First-principles data

DD-PBE0 on HSE06 geometries run on ferroelectric orthorhombic HfO2, C_O-C_O pair, charge +1, spin 1/2, on the O site with 4 Hf at a mean 2.18 Å and the O site with 4 Hf at a mean 2.18 Å, about C1 symmetry, nucleus: Hf with 6 O at 2.02 to 2.26 Å and 1 C at 2.43 Å, 2.43 Å from the atom with the most spin (remark: hardly checked against measurements for such a metal; the electron may be partly the host's own; the orbital term is left out, and may be large; the isotropic part lacks core polarization) finished: isotropic hyperfine coupling constant of ¹⁷⁷Hf = -11.6 MHz, dipolar ¹⁷⁷Hf hyperfine coupling constant T (A∥ = a_iso + 2T) = -0.50 MHz